Formula & Symmetry & System & Functional & Remark & Result \\
\hline
NbSnS$_4$ & - & 2D slab & r2SCAN & - & density of states N(E) averaged over approximately E$_F$ ± 0.2 eV 0.460 states/eV per atom \\
TaVF & Cm & +3% (001) biaxial strain, out-of-plane dimension fixed & RPBE & - & density of states N(E) averaged over approximately E$_F$ ± 0.2 eV 0.658 states/eV per atom; avg. Fermi velocity v$_F$ 3.195 10⁵ m/s \\
BePbSTe & R3m & +1.2% uniaxial strain along [11-20] & vdW-DF-cx & doubtful & density of states N(E) averaged over approximately E$_F$ ± 0.2 eV 0.260 states/eV per atom \\
Ti$_2$CdSi & Pmmm & +1.8% [010]/[100] shear strain & PBEsol & - & density of states N(E) averaged over approximately E$_F$ ± 0.2 eV 0.914 states/eV per atom; avg. Fermi velocity v$_F$ 2.403 10⁵ m/s; E$_{strained}$ − E$_{unstrained}$ 1.444 meV/atom; stress in shear 1.611 GPa \\
fcc tantalum metal & - & - & PW91 & - & density of states N(E) averaged over approximately E$_F$ ± 0.2 eV 1.221 states/eV per atom; avg. Fermi velocity v$_F$ 5.581 10⁵ m/s \\
SmMn2Si2 & I4/mmm & -1% biaxial strain in the (001) plane & PBEsol & - & density of states N(E) averaged over approximately E$_F$ ± 0.2 eV 2.019 states/eV per atom; spin polarization P close to the Fermi level 64.41 %; maximum local spin moment 5.353 Bohr magnetons; E$_{strained}$ − E$_{unstrained}$ 1.517 meV/atom; half-trace of the in-plane stress tensor (compression negative) -1.644 GPa \\
ReSSe & P6$_3$mc & - & LDA & - & density of states N(E) averaged over approximately E$_F$ ± 0.2 eV 0.697 states/eV per atom \\
Fe4CoPtNi2 & P4/mmm & - & vdW-DF & - & density of states N(E) averaged over approximately E$_F$ ± 0.2 eV 0.856 states/eV per atom; spin polarization P close to the Fermi level -34.33 %; maximum local spin moment 2.642 Bohr magnetons \\
tantalum arsenide & P6$_3$mc & - & rev-vdW-DF2 & - & density of states N(E) averaged over approximately E$_F$ ± 0.2 eV 1.140 states/eV per atom; avg. Fermi velocity v$_F$ 4.228 10⁵ m/s; energy relative to the I41md phase 732.0 meV/atom \\
ordered Hf$_{0.6}$Ti$_{0.4}$N & C2/m & ε$_{biax}$ = -1.5% in the (100) plane & r2SCAN & - & density of states N(E) averaged over approximately E$_F$ ± 0.2 eV 0.375 states/eV per atom \\
HgZnSbI & P3m1 & keeping the HgZnAsI lattice & PBE & - & density of states N(E) averaged over approximately E$_F$ ± 0.2 eV 0.121 states/eV per atom \\
Na2OsCl3Br3 & Fmm2 & - & PBE & - & density of states N(E) averaged over approximately E$_F$ ± 0.2 eV 0.504 states/eV per atom; spin polarization P close to the Fermi level -99.34 %; maximum local spin moment 1.460 Bohr magnetons \\
Zr$_4$Mo$_2$CN & P$\bar{3}$m1 & - & PBEsol & - & density of states N(E) averaged over approximately E$_F$ ± 0.2 eV 1.083 states/eV per atom \\
MgGa$_5$P$_4$ & R3m & - & RPBE & - & density of states N(E) averaged over approximately E$_F$ ± 0.2 eV 0.287 states/eV per atom \\
MnFeCo2Ni4 & Pmm2 & -1% uniaxial strain along [100] & r2SCAN & - & density of states N(E) averaged over approximately E$_F$ ± 0.2 eV 0.677 states/eV per atom; spin polarization P close to the Fermi level -58.90 %; maximum local spin moment 3.481 Bohr magnetons \\
Sc2V2GeSi & P4mm & -2% uniaxial strain along [100] & PBE & - & density of states N(E) averaged over approximately E$_F$ ± 0.2 eV 0.903 states/eV per atom; spin polarization P close to the Fermi level 3.98 %; maximum local spin moment 0.158 Bohr magnetons; E$_{strained}$ − E$_{unstrained}$ -0.187 meV/atom; applied uniaxial stress (σ > 0 for tension) 0.381 GPa \\
TiFe & Pm$\bar{3}$m & under 4 GPa pressure & PW91 & doubtful & density of states N(E) averaged over approximately E$_F$ ± 0.2 eV 0.302 states/eV per atom \\
HfN & P63/mmc & - & LDA & - & density of states N(E) averaged over approximately E$_F$ ± 0.2 eV 0.263 states/eV per atom \\
Pb$_5$Si$_3$C$_2$ & Cm & - & r2SCAN+SOC & - & density of states N(E) averaged over approximately E$_F$ ± 0.2 eV 0.371 states/eV per atom \\
InSbTe3 & R3m & - & PBE+D3(BJ) & doubtful & density of states N(E) averaged over approximately E$_F$ ± 0.2 eV 0.171 states/eV per atom \\
PbCdTe$_2$ & R$\bar{3}$m & ε$_{biax}$ = +1% in the (11$\bar{2}$0) plane & PBEsol & - & density of states N(E) averaged over approximately E$_F$ ± 0.2 eV 0.136 states/eV per atom; E$_{strained}$ − E$_{unstrained}$ 1.290 meV/atom; half-trace of the in-plane stress tensor (compression negative) 0.742 GPa \\
InB$_2$N$_2$As & P3m1 & - & rev-vdW-DF2 & - & density of states N(E) averaged over approximately E$_F$ ± 0.2 eV 0.126 states/eV per atom \\
Zr2SSe3 & P3m1 & - & GFN1-xTB (tight binding) & doubtful: it relaxed to a cell whose proportions differ from the given one's by over 8% & density of states N(E) averaged over approximately E$_F$ ± 0.2 eV 0.304 states/eV per atom; Voigt–Reuss–Hill shear modulus 12.78 GPa; VRH Young's modulus 35.22 GPa; elastic modulus C$_{11}$ 104.0 GPa; elastic modulus C$_{12}$ 46.25 GPa; elastic modulus C$_{13}$ 20.80 GPa \\
MgCu2-type HfMo$_2$ & - & - & PW91 & - & density of states N(E) averaged over approximately E$_F$ ± 0.2 eV 0.527 states/eV per atom \\